Calculated properties

formula & space group & case & method & remark & result & experiment \\
\hline
I$_3$OP & Pmn2$_1$, #31 & [001] axis strained uniaxially by +1% & DD-RSH-CAM & doubtful: the differences between the cells may be largely numerical noise or rounding & theoretical smallest valence-to-conduction band gap at the same k-point 4.529 eV & - \\
Al$_2$NP & R3m, #160 & under 8 GPa pressure & LC-ωPBE & doubtful & theoretical smallest valence-to-conduction band gap at the same k-point 5.323 eV & - \\
InScGe2O7 & C2 & on the lattice of YScGe2O7 & HSE06 & - & theoretical smallest valence-to-conduction band gap at the same k-point 4.489 eV; directional harmonic mean hole mass ⟨1/m$_h$*⟩⁻¹ 1.394 m0 & - \\
Ge$_2$PbTe$_4$Tl$_2$ & C2/m, #12 & - & r2SCAN & - & theoretical smallest valence-to-conduction band gap at the same k-point 0.849 eV & - \\
Ga$_4$Se$_3$Te & Cm, #8 & [010] axis strained uniaxially by +0.8% & LDA & - & theoretical smallest valence-to-conduction band gap at the same k-point 0.510 eV & - \\
BaS & P6$_3$/mmc, #194 & shear strain of +2.25% between the [0001] and [11$\bar{2}$0] directions & HSE06 & - & theoretical smallest valence-to-conduction band gap at the same k-point 3.161 eV; strain energy 1.197 meV/atom; shear stress component 0.527 GPa & unstrained BaS (NaCl structure, Fm-3m): smallest direct gap = 3.94 eV (2 K, at X) \\
CdPb5S2Se4 & P1 & - & revM11 & - & theoretical smallest valence-to-conduction band gap at the same k-point 5.154 eV & - \\
γ-GeMg$_2$O$_4$ & - & under 2.5 GPa pressure & HLE17 & - & theoretical smallest valence-to-conduction band gap at the same k-point 4.234 eV & GeMg2O4 (spinel, Fd-3m): optical gap = 5.1 eV (film, spectroscopic ellipsometry) \\
chalcopyrite AgAlS2 & I-42d & - & B1WC & - & theoretical smallest valence-to-conduction band gap at the same k-point 3.033 eV & band gap = 3.13 eV (chalcopyrite) \\
Sn4S2SeTe & R3m & - & AM05 & - & theoretical smallest valence-to-conduction band gap at the same k-point 0.279 eV & - \\
C9H5N & P-1 & at 1.5 GPa & rVV10 & - & theoretical smallest valence-to-conduction band gap at the same k-point 2.780 eV & - \\
Al$_6$As$_5$P & R3, #146 & - & HSE06 & - & theoretical smallest valence-to-conduction band gap at the same k-point 2.650 eV; median ħω of optical transitions 5.440 eV & - \\
perovskite BiO$_3$Sr & - & shear strain of +1.5% between the [100] and [010] directions & MS1 & - & theoretical smallest valence-to-conduction band gap at the same k-point 1.452 eV & - \\
Br$_2$Cl$_2$Ge & C2/c, #15 & - & HSE06+D3 & - & theoretical smallest valence-to-conduction band gap at the same k-point 4.856 eV & - \\
ilmenite-type GeO$_3$Zn & - & - & rMGGAC & - & theoretical smallest valence-to-conduction band gap at the same k-point 3.557 eV & - \\
AsB$_4$NP$_2$ & P3m1, #156 & under 10 GPa pressure & GFN1-xTB (tight binding) & doubtful: the gap is so narrow that the bands may be crossed or inverted & theoretical smallest valence-to-conduction band gap at the same k-point 0.044 eV & - \\